{"compound": "thallium indium chloride TlInCl2", "space_group": "No. 11", "method": "r2SCAN+rVV10", "pressure coefficient of the mean refractive index [10⁻³ per GPa]": 74.85, "maximum stress-optic coefficient [per TPa]": 61.06, "max. AOFM for longitudinal acoustic waves [10⁻¹⁵ s³/kg]": 350.1, "max. Brillouin FOM (n⁷p²/ρv) [10⁻⁹ m² s/kg]": 4095.2}
{"compound": "RhZr3Te3", "space_group": "P63/m", "method": "a learned potential, quasi-harmonic to first order, on a structure that the potential relaxed and DFT didn't", "average linear thermal expansion coefficient at room temperature (machine-learning potential) [ppm/°C]": 6.3, "Grüneisen parameter γ at room temperature (MLIP)": 0.62, "constant-volume temperature derivative of pressure at room temperature from a machine-learned force field [MPa/K]": 0.87, "lattice thermal expansion coefficient (1/a)(da/dT) at room temperature with an ML potential [ppm/°C]": 0.1, "linear thermal expansion coefficient along the b axis at room temperature from a machine-learned potential [ppm/°C]": 0.1, "MLIP-predicted c-axis CTE at room temperature [ppm/°C]": 18.7}
{"compound": "sodium barium cobalt oxide NaBaCo2O4", "space_group": "No. 82", "method": "r2SCAN+U", "total magnetic moment per atom [μB/atom]": 0.12}
{"compound": "CaTaO2N", "space_group": "Cc", "method": "r2SCAN+rVV10", "total magnetic moment per atom [μB/atom]": 0.00}
{"compound": "Mg3Ga4S9", "space_group": "P-3m1", "method": "r2SCAN+rVV10", "remark": "or more", "effective hole mass m_h* along the direction of largest mass [m_0]": 50}
{"compound": "strontium magnesium cadmium phosphide SrMgCdP2", "space_group": "No. 156", "method": "HSE", "calculated band gap E_g [eV]": 1.94}
{"compound": "lithium calcium arsenide Li4CaAs2", "space_group": "No. 194", "method": "r²SCAN", "total magnetic moment per atom [μB/atom]": 0.00}
{"compound": "potassium sodium magnesium hydride KNaMg2H6", "space_group": "No. 51", "method": "GGA-PBEsol", "density [g cm⁻³]": 1.63}
{"compound": "HgCr2O4", "space_group": "Fd-3m", "method": "HSE", "calculated band gap E_g [eV]": 2.44}
{"compound": "YBi2S4Br", "space_group": "C2/m", "method": "HSE", "calculated lowest direct bandgap [eV]": 2.45}
{"compound": "ScAuAl", "space_group": "P-62c", "method": "GGA-PBEsol", "direction-averaged CLTE (PBEsol, full QHA, T = 300 K) [ppm/°C]": 12.0, "degree of compensation of positive thermal expansion by NTE modes at room temperature, calculated with PBEsol [%]": 0.0, "PBEsol-calculated average linear TEC mismatch with a 8 × 10⁻⁶ K⁻¹ target in the range 300–1000 K [ppm/°C]": 4.0}
{"compound": "Ta3C2", "space_group": "R-3m", "method": "r²SCAN", "atomic volume [Å3/atom]": 12.7}